Relaxed structures from a DFT study of a free-standing (010) film of 6 cation layers cut from polar orthorhombic (Pmn21) HfO2; indexed on a 3.4 × 5.1 × 3.8 Å cell, with 1 H2O taken up on each face per 26 Å² cell

They can include metastable forms, forms that only their symmetry keeps from distorting, and reference structures, such as a clean host or a free molecule. Many lattices were held, and may come from another functional. Learned potentials proposed many of the starting structures, and made any amorphous part.

A film (4 H, 12 Hf and 26 O atoms), relaxed in r2SCAN+rVV10:
42
Lattice="5.0933 0 0 -0.5388 5.0648 0 0 0 30.6" pbc="T T F"
H 1.689 4.742 7.02
H 0.108 2.349 7.664
O 0.821 1.682 7.834
O 3.862 3.534 7.882
O 1.423 4.431 7.888
Hf 2.368 2.721 8.927
Hf -0.357 5.001 8.938
O 3.74 1.286 9.685
O 0.895 3.702 10.037
O 1.167 1.198 10.442
O 3.433 3.865 10.448
Hf -0.226 2.451 11.352
Hf 2.001 5.023 11.426
O 3.253 1.657 12.327
O 0.446 4.093 12.439
O 0.733 1.568 13.061
O 2.972 4.177 13.108
Hf 2.287 2.485 14.063
Hf -0.509 4.995 14.102
O 3.672 1.234 14.995
O 0.885 3.744 15.05
O 1.114 1.214 15.592
O 3.442 3.762 15.568
Hf -0.259 2.482 16.537
Hf 2.04 5.001 16.502
O 3.213 1.63 17.482
O 0.495 4.121 17.554
O 3.038 4.152 18.167
O 0.661 1.605 18.271
Hf 2.273 2.507 19.168
Hf -0.493 4.985 19.258
O 3.572 1.202 20.15
O 0.893 3.721 20.168
O 3.468 3.741 20.567
O 1.072 1.154 20.917
Hf 4.597 2.375 21.674
Hf 2.042 4.843 21.666
O 3.947 0.803 22.719
O 2.796 3.132 22.713
O 0.374 4.022 22.771
H -0.364 4.66 22.941
H 2.516 2.833 23.58

A film (4 H, 12 Hf and 26 O atoms), relaxed in r2SCAN+rVV10:
42
Lattice="5.0933 0 0 -0.5388 5.0648 0 0 0 30.6" pbc="T T F"
H 2.846 0.3 6.993
H -0.033 2.126 7.634
O 0.705 1.488 7.804
O 3.128 0.599 7.86
O 3.738 3.334 7.853
Hf 2.373 2.309 8.908
Hf 4.389 4.905 8.899
O 0.866 3.69 9.655
O 3.799 1.205 10.007
O 1.224 1.194 10.412
O 3.365 3.729 10.421
Hf -0.167 2.451 11.321
Hf 2.064 5.033 11.402
O 0.452 4.139 12.3
O 3.366 1.613 12.409
O 0.818 1.589 13.031
O 3.009 4.156 13.086
Hf -0.473 5.016 14.037
Hf 2.366 2.468 14.075
O 3.761 1.219 15.011
O 0.912 3.763 14.972
O 1.203 1.237 15.56
O 3.469 3.747 15.56
Hf -0.198 2.481 16.503
Hf 2.086 5.007 16.49
O 3.317 1.599 17.489
O 0.507 4.149 17.477
O 0.777 1.608 18.235
O 3.074 4.117 18.194
Hf 2.345 2.49 19.201
Hf -0.479 5.019 19.196
O 3.723 1.24 20.084
O 0.911 3.784 20.078
O 3.452 3.78 20.737
O 1.206 1.226 20.859
Hf -0.234 2.52 21.575
Hf 2.097 5.004 21.75
O 3.608 1.441 22.683
O 0.706 3.879 22.681
O 3.179 4.03 23.532
H 3.087 3.058 23.605
H 4.135 4.226 23.607

A film (4 H, 12 Hf and 26 O atoms), relaxed in r2SCAN+rVV10:
42
Lattice="5.0933 0 0 -0.5388 5.0648 0 0 0 30.7" pbc="T T F"
H 3.346 0.517 7.021
H 4.394 1.684 7.02
O 3.438 1.489 7.094
O 0.965 1.338 7.943
O 3.328 3.964 7.942
Hf 2.356 2.463 8.875
Hf -0.514 5.043 9.049
O 0.926 3.75 9.764
O 3.712 1.241 9.888
O 1.173 1.244 10.545
O 3.442 3.765 10.543
Hf -0.218 2.48 11.428
Hf 2.066 5.017 11.425
O 3.336 1.578 12.433
O 0.497 4.133 12.387
O 0.77 1.607 13.145
O 3.04 4.126 13.14
Hf 2.346 2.47 14.136
Hf -0.478 5.01 14.121
O 3.736 1.214 15.068
O 0.917 3.763 15.052
O 1.187 1.23 15.648
O 3.467 3.747 15.632
Hf -0.208 2.477 16.579
Hf 2.077 5.002 16.564
O 3.309 1.594 17.56
O 0.501 4.14 17.555
O 0.767 1.601 18.313
O 3.067 4.111 18.267
Hf 2.336 2.485 19.275
Hf -0.486 5.012 19.273
O 3.712 1.233 20.158
O 0.904 3.777 20.155
O 3.444 3.773 20.812
O 1.195 1.218 20.936
Hf -0.244 2.511 21.651
Hf 2.087 4.996 21.825
O 3.598 1.432 22.758
O 0.697 3.87 22.757
O 3.17 4.021 23.606
H 3.077 3.05 23.679
H 4.126 4.217 23.68

A film (4 H, 12 Hf and 26 O atoms), relaxed in r2SCAN+rVV10:
42
Lattice="5.0933 0 0 -0.5388 5.0648 0 0 0 30.6" pbc="T T F"
H 4.543 2.209 6.995
H 2.422 4.879 7.636
O 3.135 4.212 7.806
O 1.62 1.001 7.855
O 4.275 1.897 7.862
Hf 0.127 0.188 8.9
Hf 2.495 2.467 8.91
O 0.963 3.819 9.657
O 3.743 1.165 10.009
O 1.187 1.33 10.423
O 3.483 3.727 10.413
Hf 2.085 4.977 11.322
Hf -0.247 2.485 11.404
O 0.473 4.183 12.302
O 3.292 1.552 12.411
O 3.048 4.088 13.032
O 0.726 1.639 13.089
Hf -0.497 5.009 14.039
Hf 2.337 2.456 14.077
O 3.726 1.201 15.013
O 0.898 3.767 14.974
O 1.181 1.227 15.566
O 3.441 3.742 15.559
Hf -0.219 2.469 16.495
Hf 2.056 5.003 16.502
O 3.296 1.602 17.49
O 0.471 4.135 17.479
O 0.761 1.59 18.205
O 3.031 4.124 18.23
Hf 2.315 2.476 19.202
Hf -0.499 5.015 19.198
O 3.708 1.248 20.085
O 0.868 3.759 20.079
O 1.203 1.191 20.737
O 3.437 3.76 20.861
Hf -0.209 2.463 21.571
Hf 2.015 5.044 21.758
O 3.951 1.098 22.683
O 1.049 3.536 22.68
O 1.472 0.95 23.536
H 0.514 0.757 23.603
H 1.564 1.922 23.605

A film (4 H, 12 Hf and 26 O atoms), relaxed in r2SCAN+rVV10:
42
Lattice="5.0933 0 0 -0.5388 5.0648 0 0 0 30.7" pbc="T T F"
H 0.227 3.317 7.021
H 1.275 4.483 7.022
O 1.184 3.51 7.09
O 1.3 1.031 7.945
O 3.662 3.658 7.945
Hf 2.266 2.538 8.868
Hf -0.497 5.022 9.056
O 3.69 1.258 9.763
O 0.917 3.751 9.89
O 1.122 1.253 10.545
O 3.422 3.813 10.546
Hf -0.245 2.51 11.426
Hf 2.028 5.038 11.427
O 3.286 1.621 12.394
O 0.476 4.147 12.423
O 0.73 1.626 13.142
O 3.009 4.162 13.145
Hf 2.307 2.501 14.124
Hf -0.505 5.03 14.133
O 3.7 1.253 15.055
O 0.886 3.774 15.065
O 1.155 1.242 15.635
O 3.431 3.785 15.644
Hf -0.236 2.498 16.567
Hf 2.038 5.033 16.576
O 3.278 1.63 17.555
O 0.461 4.159 17.558
O 0.745 1.615 18.277
O 3.017 4.154 18.306
Hf 2.297 2.506 19.273
Hf -0.514 5.042 19.274
O 3.692 1.28 20.154
O 0.852 3.786 20.155
O 1.186 1.219 20.81
O 3.421 3.79 20.937
Hf -0.227 2.491 21.644
Hf 2.535 0.006 21.832
O 3.932 1.126 22.755
O 1.03 3.564 22.755
O 1.454 0.979 23.61
H 0.496 0.785 23.679
H 1.545 1.951 23.678
